Compound, Case, Method, Remark, Result
the reaction Ru(cymene)(chd)* → Ru(chd)* + cymene* on Ru(0001) precovered with 0.6 cymene per nm², "1.59 nm² cell, chd: 1,3-cyclohexadiene, cymene: p-cymene", harmonic transition-state theory on RPBE//rev-vdW-DF2, "the barrier may be too high, as the path starts above the reactants' lowest state; may be too fast, as any rise to the separated fragments isn't counted; the reactant is unbound in this method, so this means little", log10 of the forward rate coefficient in s⁻¹ at 200 °C 4.6; log10 of the forward rate coefficient in s⁻¹ at 300 °C 6.1; log10 of the forward rate coefficient in s⁻¹ at 400 °C 7.1
the reaction Mo(CH3)Cl* → MoCl* + CH3* on Mo(110), -, harmonic transition-state theory on RPBE//rev-vdW-DF2, -, "log10 of the forward rate coefficient in s⁻¹ at 200 °C 1.9; log10 of the forward rate coefficient in s⁻¹ at 300 °C 3.8; log10 of the forward rate coefficient in s⁻¹ at 400 °C 5.1; log10 of the reverse rate constant in s⁻¹ at 300 °C, per site at unit coverages 5.3"